Simulation summary

diamond-cubic Ge, vacancy–Ga complex (V_Ge–Ga_Ge), at the measured lattice, charge -1, atom: Ge with 1 Ga at 2.42 Å and 3 Ge at 2.44 to 2.47 Å, 2.4 Å from the defect by r2SCAN ΔSCF (remark: such values missed their lab check; the ground state's spin is unsure; one k-point can split like atoms by about 0.3 eV) → binding-energy shift of the Ge 2p photoemission peak from its position in the defect-free material -0.43 eV, Ge 2p initial-state CLS vs. defect-free bulk -0.39 eV, final-state relaxation contribution to the Ge 2p BE shift from the perfect-lattice value -0.04 eV
monoclinic HfO2 (#14), W interstitial by DD-RSH-CAM (remark: a lower state may be missing; spin-orbit coupling matters here, and is left out; less sure for a partly filled d or f shell; a charge may not be stable; this method missed its lab check) → (2-/-) charge transition level above the VBM 5.93 eV, (2-/-) charge transition level below the CBM 0.92 eV
reaction 1/2 [RhCl(CO)2]2(g) + 1/3 H2(g) → Rh(s) + 2 CO(g) + 2/3 HCl(g) + 1/3 Cl(g) by RPBE//rev-vdW-DF2 (remark: this method missed its lab check, putting depositions too far uphill) → ΔG at 400 °C with each gas at 1 bar 0.32 eV
(001)Si/SiO2 structure (model no. 2), Si atom (bonded to 2 O at 1.61 to 1.62 Å, 1 Cl at 2.04 Å and 1 Si at 2.36 Å; bonded to the added Cl; 0.8 Å into the Si from the interface) at a regular Si-Si bond with added Cl (charge 0; spin moment 1 μB; 1.0 Å into the Si from the interface) in a stack by r2SCAN ΔSCF on HSE06 geometries (remark: atoms' shifts narrowly missed their lab check; one small model of the interface; the mean of any spin-split line; the named bond stays whole, and another breaks; the frozen core made Si's shifts 12% too large in test molecules) → Si 2p binding energy shift with respect to the average in the interior of defect-free silicon 2.51 eV
oxygen vacancy (V_O) close to the interface of arsenic-terminated In0.5Ga0.5As(001) with Al2O3, 5.2 Å into the amorphous Al2O3 from interface 1, the upper As-terminated (001) face of In0.5Ga0.5As against Al2O3 by TASK (remark: one site in one model; shallow levels aren't counted; a lower structure may be missing) → energetically favoured charge state with EF at the top of the In0.5Ga0.5As valence band 2 e, stable charge state at the CBM of In0.5Ga0.5As 0.00 e
α-Al2O3 (#167), vacancy–Hf complex (V_O–Hf_Al), charge -1, spin 1, about C1 symmetry, nucleus: O with 4 Al at 1.86 to 1.96 Å, 3.44 Å from the atom with the most spin by DD-PBE0 on HSE06 geometries (remark: the ground state is unsure) → isotropic ¹⁷O HFCC -16.2 MHz, electron–nuclear dipolar coupling constant T for ¹⁷O (A∥ = A_iso + 2T) -1.69 MHz, ¹⁷O quadrupolar coupling constant CQ 2.09 MHz, ∫(ρ↑ − ρ↓) dV over the atom's Voronoi cell 0.036 electrons
clean Ru(0001), surface Ru atom (bonded to 9 Ru, and to Si of the adsorbate; level with the adsorbate-free surface's top heavy atom) beside the adsorbed product of the step SiCl4 → SiCl3* + Cl*, coverage 0.99 per nm² by r2SCAN on r2SCAN+rVV10 geometries (remark: the product may have lower forms) → Bader effective charge of ruthenium in the ground state -0.35 e, Bader charge on Ru in the core-hole state, including the charge of the hole -0.63 e
4H-SiC, complex formed by a vanadium-on-Si substitution and a Ga-on-Si substitution, in its lowest form at each charge by DD-r2SCAN (remark: the pair may not be bound; not checked against measurements) → relaxation volume ΔV_rel of the -2 charge state, Fermi energy at the valence band edge 11.1 Å3, defect relaxation volume in charge state -2 at EF = E_CBM 10.1 Å3, rate of change of the formation energy with equibiaxial tensile strain in (001), charge -2, Fermi level at the top of the valence band -274 meV/%, strain derivative of the defect formation energy under uniaxial tension along [100], charge state -2, Fermi level at the VBM -109 meV/%
[BaF(OH)(H2O)4] (solvent: water), roughly pentagonal pyramidal, singlet by B3LYP-D4/C-PCM with no outer waters → largest harmonic wavenumber 3844 cm⁻¹
non-crystalline In–Ga–Zn oxide with [In]:[Ga]:[Zn] = 3:1:1, O atom (bonded to 4 In; 3.51 Å from the defect) at an O vacancy holding one H (charge -1; as H on metal; the missing O was bonded to 4 In; nearest metals In at 2.2 Å, In at 2.3 Å, In at 2.5 Å, In at 2.6 Å and Ga at 3.5 Å) by r2SCAN (remark: such values missed their lab check; a learned potential made the glass; it may ionize in a larger cell; metals trap two of the electrons, and in HSE06 such forms are almost never as stable as charge +1) → ¹⁷O quadrupole coupling constant (C_Q) 2.01 MHz, asymmetry parameter of the nuclear quadrupole interaction 0.89
thermal NiCp2/HI/H2 ALD of Ni on Ni(111), doses: 10 Pa for 2 s then 100 Pa for 10 s then 100 Pa for 10 s, with 5 s purges by a mean-field microkinetic model on r2SCAN+rVV10//rev-vdW-DF2 (worse than guessing on published processes) (remark: this model missed its lab check; the model has no sink for the precursor's carbon, so any that stays limits growth; no sign that the precursor is stable; the window has gaps) → upper temperature limit of the ALD window (scanned from 50 to 400 °C) 375 °C
B penetration into Ti5Si3(0001) (Si/Ti termination), 2.1 B atoms/nm², from its most stable site up to 2.15 Å deep to that 2.15 to 4.3 Å deep by RPBE + harmonic transition-state theory on rescaled rev-vdW-DF2 geometries and vibrations (remark: not checked against measurements) → decimal logarithm of the rate constant k in reciprocal seconds at 200 °C -23.2, decimal logarithm of the rate constant k in reciprocal seconds at 300 °C -16.8, decimal logarithm of the rate constant k in reciprocal seconds at 400 °C -12.3
TiAl3 (#139), diffusion of interstitial Br, at rest Br takes a site of Al and pushes that atom out by r2SCAN (remark: not checked against measurements) → activation barrier for 3D migration neglecting zero-point vibrational energy 1.38 eV, zero-point-corrected energy barrier to three-dimensional migration 1.38 eV
bixbyite In2O3 (#206), Zn–N complex (Zn_In–N_O), charge +4, C1 symmetry, local vibrational mode: the 3rd highest of 4 found about its light atoms by r2SCAN (remark: the defect has a further local mode, which wasn't calculated) → fractional contribution to the mode's kinetic energy from the larger contributor of 2 oxygen atoms 1.25 Å from the defect's nitrogen 0.39, kinetic energy distribution (KED) fraction for the more weakly contributing of 2 O atoms located 1.25 Å from the defect N 0.38, mode kinetic energy fraction on the defect N 0.22, vibration angle of the defect's N atom from a ⟨100⟩ direction 10 deg
bare diamond(100), with symmetric dimers (2×1), Hf atom (bonded to 4 Cl, and to C of the surface) of intact adsorbed HfCl4, coverage 0.99 per nm² by HSE06 ΔSCF on r2SCAN+rVV10 geometries (remark: its lab check passed, but had no case like this; a lower magnetic state wasn't used; its calibration, in a metal, may not carry over; less sure, as electrons probably drifted into a level that the hole pulls down; less sure for a transition metal in a compound) → BE(Hf 4f7/2) relative to E_vac of the surface prior to adsorption (single-line experimental calibration) 22.55 eV
beta-Si3N4 (#176), H–Ge complex (H_i–Ge_Si), net spin 1 μB at charge 0 and 0 μB at charge -1 by DD-r2SCAN (remark: it has rearranged away from the named sites; one charge is never the lowest (negative U); such barriers missed their lab check, and real ones can be far lower) → classical electron capture barrier at charge 0 from the configuration coordinate diagram 1.49 eV, electron capture barrier from Marcus theory (initial charge state 0) 1.70 eV, hole capture barrier from Marcus theory (initial charge state -1) 0.74 eV
clean m-ZrO2(-111), C atom (bonded to 3 H and C; one of 4 alike) of intact adsorbed Si(OEt)4, coverage 0.75 per nm² by PBEsol ΔSCF on r2SCAN+rVV10 geometries (remark: its lab check passed, but had no case like this) → BE(C 1s) relative to E_vac of the surface prior to adsorption (single-line experimental calibration) 290.21 eV
β-Ga2O3 (#12), K-on-Ga substitution, charge -1, spin 1/2, on the Ga site with 6 O at a mean 2.00 Å, about C1 symmetry, nucleus: Ga with 6 O at 1.93 to 2.08 Å, 3.26 Å from the atom with the most spin by HSE06 (remark: this charge is never the stable one; the isotropic part lacks core polarization) → ⁶⁹Ga isotropic hyperfine coupling -12.1 MHz, Ga-69 dipolar hyperfine constant A_dip (A∥ = A_iso + 2A_dip) 0.38 MHz
gaseous ZnCl2(OMe2), name: dichloro(dimethyl ether)zinc by binary-encounter-Bethe (BEB) theory on G0W0 levels//ωB97X-D3(BJ) (remark: not checked against measurements) → electron energy at the peak of the ionisation cross section 80 eV
an antiparallel bilayer of CdI2-type ZnCl2 on GaS in AbbA AcB stacking, sites lettered from the bottom, anions in capitals, strained to a common lattice by HSE06-D3(BJ) on r2SCAN+rVV10 geometries (remark: not checked against measurements; sensitive to the layer spacing, which this method didn't relax) → energy difference from the AbbA BaC stacking order 65.55 meV per unit cell
one N atom replacing one O atom in a-InGaZnO4, at an O site originally bonded to Ga at 1.92 Å, Zn at 2.00 Å, Ga at 2.11 Å, In at 2.25 Å by HISS (remark: a learned potential made the glass; not checked against measurements, and a related check on crystals missed; a single hole may be bound too weakly; one site in one model; includes a lasting rearrangement of the glass) → (-/0) charge transition level below the CBM 1.84 eV, (-/0) charge transition level above the VBM 1.47 eV
gaseous CuF(hfac), name: fluoro(hexafluoroacetylacetonato)copper by PBE0-D3(BJ)//ωB97X-D3(BJ) (remark: not checked against measurements; a ground state's spin is unsure) → adiabatic ionization energy 10.10 eV
otherwise H-saturated Ge(001)(2×1), reaction B2H6(g) → BH3* + BH3(g) (dissociative adsorption; one BH3 stays on the Ga atom) at the two atoms of one dimer (bare Ge and bare Ga), 2.56 nm² cell by r2SCAN+rVV10 (remark: the saddle covers only part of the step) → ΔE_ZPE of the intrinsic activation barrier (adsorbed state → TS) -0.09 eV, ZPE contribution to the saddle-point energy relative to the separated reactants -0.06 eV
Zr(CH3)Cp2Cl adsorbed on Al-terminated D023-ZrAl3(110) by rev-vdW-DF2 → net QTAIM charge on the adsorbate -0.16 e, work function change upon adsorption at one adsorbate per 2.45 nm² -0.52 eV, largest harmonic frequency of the adsorbed species 3161 cm⁻¹